First-principles data

Crystal; Symmetry; Case; Theory; Remark; Result
InSb (F-43m) with Mg replacing 3.12% of the In atoms (4.5×10²⁰ cm⁻³); -; neutral dopants in a periodic supercell, lattice constants fixed at the undoped r2SCAN+rVV10 values, without SOC; HSE06 on r2SCAN geometries; not checked against measurements; hole–dopant coupling strength (RMS matrix element × cell volume, Δk = 0.48 Å⁻¹, 0.25 eV from the VBM) 21 eV Å³
reaction Co(acac)2* → Co(acac)* + acac* on Co/Si-terminated CoSi(100) precovered with 3.8 I per nm²; -; 1.56 nm² cell, acac: acetylacetonate; harmonic transition-state theory on r2SCAN+rVV10//rev-vdW-DF2; "the same calculation in rev-vdW-DF2 missed its lab check on clean surfaces' barriers; the energy of spin polarization is rev-vdW-DF2's; a pose with a barely broken bond is lower; an adsorbed state may be short-lived; the surface itself rearranges; the search may have missed a lower arrangement of the layer; a lower path may have been missed; only an estimate, as no saddle converged; the slab's lower magnetic state isn't used; may be too fast, as any rise to the separated fragments isn't counted; may be off by tenths of an eV, from the treatment of spin; may be bound too weakly, as this method favours another spin"; "log₁₀ of the forward rate constant kf (s⁻¹) at 200 °C 5.4; log₁₀ of the forward rate constant kf (s⁻¹) at 300 °C 6.7; log₁₀ of the forward rate constant kf (s⁻¹) at 400 °C 7.6"
gas-phase formation of WO2(NH2)2 and HCl from WO2(NH2)Cl and NH3 by protonolysis; -; -; PBE0-D3(BJ)//ωB97X-D3(BJ); "the same calculation in ωB97M-V missed its lab check on activation energies; the saddle lies below the separated products"; H(TS) − H(separated reactants) at 298 K on the singlet (S = 0) surface 46.5 kJ/mol
rutile TiO2; P42/mnm; Pd on Ti's site, net spin 0 μB at charge 0 and 1 μB at charge -1; DD-r2SCAN; "depends on the cell's size; such values missed their lab check"; "vertical optical emission energy, conduction band to defect, charge 0 before capture 0.71 eV; vertical photoionization energy for electron emission from charge state -1 2.57 eV"
In-Ga-O in the amorphous phase (In:Ga at. ratio 1:5); -; "O atom (bonded to 3 Ga; to 1 In and 3 Ga without the defect; 2.74 Å from the defect) at an O vacancy (charge +2; the missing O was bonded to 3 Ga; nearest metals Ga at 2.1 Å, Ga at 2.4 Å, Ga at 3.0 Å, Ga at 3.1 Å and Ga at 3.6 Å)"; HSE06 on r2SCAN geometries; "such values missed their lab check; a learned potential made the glass; includes a lasting rearrangement of the glass"; electric quadrupole coupling constant C_Q of the O-17 nucleus 5.58 MHz
pristine α-Al2O3(0001); -; ordered monolayer of the carboxylic acid C12H25NO2 (R-COOH → RCOO* + H*, R = 11-aminoundecyl, H* on a surface anion), molecular coverage 3.41 nm⁻², 2 per periodic cell; rev-vdW-DF2; -; "number of gauche torsions along the tails, Ng 0 per cell; average number of bonds to the surface 1.5 per molecule; average O(molecule)–Al(surface) bond distance 1.84 Å"
Ge self-diffusion in bulk diamond-cubic Ge; -; charge 0; r2SCAN; not checked against measurements; "VFE of Ge 3.02 eV; self-interstitial formation energy E_f^SIA of Ge 3.86 eV"
amorphous In-Ga-Zn oxide (In:Ga:Zn = 2:1:3); -; "O atom (bonded to 2 In and 2 Zn; 2.82 Å from the defect) at an O vacancy holding two H (charge +2; as one H on metal and a hydroxyl; the missing O was bonded to 4 In; nearest metals In at 2.2 Å, In at 2.2 Å, In at 2.5 Å, Zn at 3.0 Å and In at 3.1 Å)"; r2SCAN; "not checked against measurements; a learned potential made the glass; includes a lasting rearrangement of the glass; without the cell's charged background, about 0.2 eV higher per unit of positive charge; with the core hole its sign may differ"; "initial-state chemical shift of the O 1s binding energy from its mean in the defect-free film -0.06 eV; defect-induced initial-state shift in the O 1s binding energy of the same atom -0.03 eV"
amorphous InGaZnO4; -; reaction Ga-O + CH3OH → Ga-OCH3 + H-O of one molecule with one Ga-O bond, at one 1.86 Å bond picked as typical, with the attacked Ga bonded to 5 O, and the leaving O to 2 Ga, 1 In and 1 Zn at angles of 91°, 100° and 158° to the bond; PBE0-D3(BJ) on r2SCAN+rVV10 geometries; a learned potential made the glass; "calculated band gap Eg at Γ of the pristine host (no molecule present) 3.42 eV; calculated Γ-point band gap of the supercell in the pre-reaction complex 3.13 eV"
gas-phase ligand-exchange TS for SiH2ClCH2CH3 + Zn(C2H5)2 → SiH2(CH2CH3)2 + Zn(C2H5)Cl; -; singlet pathway; ωB97X-D3(BJ); -; "r_Si–Cl (breaking bond) 2.27 Å; Mayer bond index of the breaking Si···Cl bond 0.74; r_Zn–C (breaking bond) 2.08 Å; Mayer bond index of the breaking Zn···C bond 0.57; incipient Si–C bond distance 2.34 Å; BO_Mayer(Si–C) of the forming bond 0.49"
an adlayer of atomic F on Ir(100); -; 1.19 nm² cell; rev-vdW-DF2; -; "adlayer formation energy per adsorbate at 0.8/nm², with gas-phase F2 as the reference state -2.71 eV; adlayer formation energy per adsorbate at 2.5/nm², with gas-phase F2 as the reference state -2.75 eV; adlayer formation energy per adsorbate at 5.0/nm², with gas-phase F2 as the reference state -2.73 eV; adlayer formation energy per adsorbate at 7.6/nm², with gas-phase F2 as the reference state -2.67 eV; adlayer formation energy per adsorbate at 10.1/nm², with gas-phase F2 as the reference state -2.58 eV; adlayer formation energy per adsorbate at 13.4/nm², with gas-phase F2 as the reference state -2.50 eV"
HCOOH* → CHOH* + O* on Ru(0001) precovered with 9.8 O/nm²; -; surface cell area 1.02 nm²; r2SCAN+rVV10//rev-vdW-DF2; "the same calculation in rev-vdW-DF2 missed its lab check on clean surfaces' barriers; the barrier may be too high, as the path starts above the reactants' lowest state"; "reaction barrier measured from the adsorbed reactant 1.52 eV; reverse reaction barrier with respect to separately adsorbed products 0.85 eV; apparent activation barrier, referenced to the gas-phase reactant 0.32 eV; change in transition-state energy from the clean surface, with both energies relative to the gas 0.78 eV"